crystal  system  functional  2-atom average of the Mg net atomic charge (Bader) at 2.3 Å from the defect center [e]  2-atom average of the Mg net atomic charge (Bader) at 2.4 Å from the defect center [e]  4-atom average of the O net atomic charge (Bader) at 2.4 Å from the defect center [e]  net Bader charge of one magnesium atom located 3.1 Å from the centre of the defect [e]  5-atom average of the O net atomic charge (Bader) at 3.2 Å from the defect center [e]
magnesium oxide  pair made of a nitrogen dopant on an oxygen site and a scandium dopant on a magnesium site ($\mathrm{N_{O}}$–$\mathrm{Sc_{Mg}}$), q = 0  r²SCAN  1.66  1.66  -1.61  1.66  -1.66